crystal & symmetry & case & method & result \\
\hline
(110) B2 TiAl surface & Pm$\bar{3}$m & - & r2SCAN & E$_{vac}$ − E$_{F}$ 4.54 eV \\
monoclinic Na$_{2}$NbO$_{2}$(AsO$_{4}$) & C2/c & - & r²SCANh & formation energy from the elements -2.22 eV per atom \\
hexagonal Sc$_{6}$CoTe$_{2}$ & P$\bar{6}$2m & - & r²SCAN, with a core hole & average Sc 2p3/2 binding energy (core-hole method) 398.30 eV; span of 2p3/2 XPS binding energies over all scandium sites 0.29 eV \\
Y4CBi2 & I4/mmm & - & r²SCAN+rVV10 & B$_{0}$ 67 GPa \\
orthorhombic Ra$_{2}$PrInTe$_{5}$ & Cmc2$_{1}$ & - & r²SCAN+rVV10 & smallest principal effective mass of holes 0.30 m0; m$_{h}$* along the heaviest direction 1.81 m0; density of states effective mass of holes m$_{dh}$ 0.87 m0; energy separation to the next band at the valence band maximum 0.13 eV; minimum splitting between the top two valence bands near the VBM 0.02 eV; depth of the highest opposite-spin valence state below the valence band maximum 0.00 eV \\
hexagonal Zr$_{3}$Cu$_{4}$Si$_{2}$ & P$\bar{6}$2m & - & PBEsol & minimum eigenvalue of the electron-phonon resistivity tensor ρ$_{e}$-ph at room temperature 73.05 μΩ cm; maximum-to-minimum directional resistivity ratio 1.16; electron-phonon resistivity at 77 K in the Ziman approximation 11.08 μΩ cm; phonon-limited (1/ρ)(dρ/dT) at room temperature 0.374 % per K; electron mean free time in the Drude model at room temperature 14.8 fs; DFT-PBEsol intraband plasma frequency 2.03 eV \\
tetragonal Ga1 Na1 Te2 & I4/mcm & - & HSE06 & computed electronic band gap 0.86 eV \\
(01$\bar{1}$5) rhombohedral Ti$_{4}$V$_{3}$ surface & R$\bar{3}$m & - & PBEsol & E$_{vac}$ − E$_{F}$ 3.69 eV \\
trigonal Ca$_{2}$Ga$_{2}$SeS$_{4}$ & P$\bar{3}$m1 & - & HSE06+D3 & formation energy from the elements -1.44 eV per atom \\
(103) tetragonal ThCu$_{2}$Si$_{2}$ surface & I4/mmm & - & r2SCAN & surface energy σ 1.29 J m-2 \\
hexagonal LiYbPb & P$\bar{6}$m2 & - & r2SCAN & formation energy from the elements -0.59 eV per atom \\
pyroxene-type BiGaO$_{3}$ & - & - & r²SCAN+rVV10 & B$_{0}$ 99 GPa \\
Cd4SiSe6 & Cc & - & r²SCAN+rVV10 & lattice contribution to the thermal conductivity along a at room temperature (Boltzmann transport, r2SCAN functional) 1.00 W m-1 K-1; κ$_{lat}$,b (300 K, BTE, r2SCAN) 0.85 W m-1 K-1; lattice thermal conductivity κ$_{L}$ in the c direction at room temperature from the phonon BTE with the r2SCAN functional 1.03 W m-1 K-1; phonon MFP at 50% of cumulative κ$_{L}$ at room temperature from the Boltzmann transport equation with r2SCAN 75.9 nm; r2SCAN-BTE orientationally averaged lattice thermal conductivity at room temperature in the isotopically pure limit 0.98 W m-1 K-1; four-phonon scattering fraction for heat-carrying modes at room temperature from the Boltzmann transport equation with r2SCAN 22.9 % \\
cubic NaAuBi & F$\bar{4}$3m & - & r2SCAN & net spin moment 0.00 μ_B/atom \\
HgCd2S3 & Cc & temperature: 300, bands: hse06, carriers: electrons, doping: 18 & AMSET without the carriers' screening of phonons (r²SCAN's bands fitted to HSE06's, without spin-orbit coupling) & AMSET Seebeck coefficient at room temperature and an electron concentration of 10¹⁸ cm⁻³ -229 μV/K; AMSET-calculated power factor (PF) at room temperature, maximised over electron concentration 2.0 μW/(cm K²); n-type PF_max at room temperature (AMSET, best axis) 2.0 μW/(cm K²); ratio of the maximum n-type power factor along the best axis to the worst-axis power factor at the same carrier concentration (AMSET, 300 K) 1.0; maximum figure of merit zT under electron doping at room temperature using an assumed lattice thermal conductivity 0.06 \\
rock-salt ScS & - & - & phonons alone in r²SCAN, at 300 K & electron MFP at room temperature from r²SCAN 2.8 nm \\